DFT results

Within r2SCAN meta-GGA, ZrScF₆ (Fm3̄m, no. 225) is found to have a mass per unit volume of 2.96 g/cc. Within r2SCAN meta-GGA, NiPd2 (Immm) is found to have a mass per unit volume of 11 g/cc. Au₃Pd₄Sb (I4/mmm, no. 139) was studied in r2SCAN meta-GGA (remark: elastically unstable), where its mass per unit volume equals 14.2 g/cc. C₂₀H₃₂O₆ (C2, no. 5) was studied in r2SCAN+rVV10, where its mass per unit volume equals 1.26 g/cc.